| Compound | Space group | Case | Theory | Remark | Result |
|---|---|---|---|---|---|
| amorphous In-Ga-Zn oxide (In:Ga:Zn = 5:1:3) | - | O atom (bonded to 3 In and 1 Zn; 3.24 Å from the defect) at an O vacancy holding one H (charge +1; as H on metal; the missing O was bonded to 3 In and 1 Zn; nearest metals Zn at 1.6 Å, In at 2.1 Å, In at 2.6 Å, Zn at 3.0 Å and In at 3.0 Å) | r2SCAN | such values missed their lab check; a learned potential made the glass | quadrupole coupling C_Q of ¹⁷O -2.60 MHz; field-gradient asymmetry η 0.16 |
| gaseous MoF2Cl⁺ | - | triplet, cation of: chlorodifluoromolybdenum | ωB97X-D3(BJ) | - | Mo-F distance (center to ligand) 1.770 Å; Mo-Cl distance 2.161 Å; Cl-Mo-F angle 112 degrees; F-Mo-F angle 137 degrees |
| the gas-phase dissociative electron attachment e⁻ + AlH2(OEt) → AlH(OEt) + H⁻ | - | - | ωB97M-V//ωB97X-D3(BJ) | not checked against measurements | thermochemical threshold energy at 0 K 2.89 eV |
| aqueous [MoO3(C2H2O3)]²⁻ | - | trigonal bipyramidal, singlet, ligand bound by 1 alcohol O and 1 carboxyl O; ligand, in any protonation state: glycolate | ωB97M-V/SMD//B3LYP-D4 with 12 explicit outer waters | - | total intrinsic atomic orbital charge on the outer waters -0.45 e |
| amorphous SiO2 with 4.1 OH per nm² | - | reaction O-H* + Mo(PhEt)2 → O-Mo(PhEt)(PhEt·H)* (Mo(PhEt)2 = bis(ethylbenzene)molybdenum) at a full inhibitor layer of butylphosphonic acid (bound by BuPO3H2 + OH* → PC4H10O3* + H2O; 3.4 per nm²), less one molecule per cell,, 1.45 nm² cell | HSE06-D3(BJ)//r2SCAN+rVV10 | not checked against measurements; a spectator ligand has slipped on or left its metal; one patch of a glass that a learned potential made; the slab has a lower form | reaction energy (from the separated reactants to the adsorbed products) 0.31 eV |
| bcc Mo symmetric tilt Σ9 (114)/[1-10] GB with Au solute | - | solute replacing Mo at 1.5 Å from the GB plane, coverage of 1 atom per 0.84 nm² | r2SCAN | this method missed its lab check | segregation energy from a substitutional site in bulk Mo (negative if bound) -0.85 eV |
| the reaction CH2C* → CH2* + C* on Si-terminated ZrSi2(021) (axes c < a < b) | - | - | rev-vdW-DF2 | - | C-C distance in the transition state (breaking bond) 2.11 Å; magnitude of the transition state's imaginary frequency (rigid slab) 433 cm-1; net Bader charge on the adsorbate in the transition state -2.52 e; zero-point correction to the forward barrier -0.07 eV |
| amorphous Si3N4 with 4.3 NH2 and 4.3 NH per nm² | - | reaction N-H* + Ru(EtCp)(NC4H4) → N-Ru(EtCp)* + pyrrole (Ru(EtCp)(NC4H4) = (ethylcyclopentadienyl)(pyrrolyl)ruthenium) at a full inhibitor layer of acetic acid (bound by AcOH + NH2* → C2H3O2* + NH3; 4.3 per nm²), 1.16 nm² cell, gas at 10 Pa | transition-state theory on rev-vdW-DF2//r2SCAN+rVV10 | not checked against measurements; its edge-sharing tetrahedra may be unusually reactive; one patch of a glass that a learned potential made; the slab has a lower form; with estimated vibrations | log10 of the net rate per site in s⁻¹, ignoring competing reactions (150 °C) -20.0; log10 of the net rate per site in s⁻¹, ignoring competing reactions (250 °C) -16.5; log10 of the net rate per site in s⁻¹, ignoring competing reactions (350 °C) -14.1 |
| amorphous In-Ga-Zn-O (In:Ga:Zn = 4:2:3) | - | In atom (bonded to 5 O at 2.05 to 2.19 Å), undefected host, quenched structure no. 6 | LAK on r2SCAN geometries | such values missed their lab check, which had only other elements; a learned potential made the glass | quadrupole coupling C_Q of ¹¹⁵In 229 MHz |
| amorphous In-Ga-Zn oxide (In:Ga:Zn = 3:1:2) | - | O atom (bonded to 1 In, 1 Ga and 1 Zn; to 2 In, 1 Ga and 1 Zn without the defect; 3.43 Å from the defect) at an O vacancy holding one H (charge -1; as H on metal; the missing O was bonded to 3 In; nearest metals In at 1.5 Å, In at 2.2 Å, Ga at 2.5 Å, In at 2.7 Å and In at 3.5 Å) | LAK on r2SCAN geometries | such values missed their lab check; a learned potential made the glass; it may ionize in a larger cell; metals trap two of the electrons, and in HSE06 such forms are almost never as stable as charge +1; includes a lasting rearrangement of the glass | quadrupole coupling C_Q of ¹⁷O 5.08 MHz |
| amorphous In-Ga-Zn-O (In:Ga:Zn = 1:1:2) | - | O atom (of a hydroxyl; neighbours Zn at 1.93 Å (which has 4 O), Zn at 2.05 Å (5 O), Zn at 2.06 Å (4 O); H at 0.984 Å; 0.98 Å from the defect) at interstitial H (charge +1; as a hydroxyl; nearest metals Zn at 2.3 Å, Zn at 2.6 Å, Zn at 2.6 Å, In at 2.7 Å and In at 2.8 Å) | r2SCAN with half a core hole | such values missed their lab check; a learned potential made the glass | shift of the onset of the O K-edge absorption (relative to the same atom without the defect) 2.08 eV; shift of the centroid of the O K-edge absorption (relative to the same atom without the defect) 1.44 eV |
| the reaction CC(O)O* → CO2* + C* on Cu(111) | - | - | r2SCAN+rVV10//rev-vdW-DF2 | the same calculation in rev-vdW-DF2 missed its lab check | activation barrier from the adsorbed reactant 0.78 eV |
| a-Al2O3 (7.2 OH/nm²) | - | reaction O-H* + HfCp2Me2 → O-Hf(C5H5)2Me* + CH4 (HfCp2Me2 = bis(cyclopentadienyl)dimethylhafnium), A = 1.11 nm² per cell | r2SCAN+rVV10 | not checked against measurements; one patch of a glass that a learned potential made; the slab has a lower form | reaction energy (from the separated reactants to the adsorbed products) -2.78 eV; reaction energy (from the separated reactants to the separated products) -2.55 eV; desorption energy of the gaseous product 0.22 eV |
| Mn_Mo–V_Te complex in free-standing monolayer 2H-MoTe2 | - | - | HSE06 | the spin is unsure; may be a broken-symmetry spin state; such sites, shapes and spins missed their lab check | net spin moment (charge +1) 0.0 μB; net spin moment (charge 0) 1 μB; net spin moment (charge -2) 5 μB |
| Sc2Os5B4 | Pbam | r2SCAN structure, axes c < a < b | PBEsol | - | mean Fermi velocity 2.89 ×10⁵ m/s |
| the gas-phase silylation TaBr5 + SiH2Cl2 → Ta(SiHCl2)Br4 + HBr | - | - | transition-state theory with Eckart tunneling on PBE0-D3(BJ)//ωB97X-D3(BJ) | not checked against measurements | log10 of the rate constant in cm³ molecule⁻¹ s⁻¹ (100 °C, high-pressure limit) -31.7; log10 of the rate constant in cm³ molecule⁻¹ s⁻¹ (200 °C, high-pressure limit) -28.1; log10 of the rate constant in cm³ molecule⁻¹ s⁻¹ (300 °C, high-pressure limit) -25.7; log10 of the rate constant in cm³ molecule⁻¹ s⁻¹ (400 °C, high-pressure limit) -24.0 |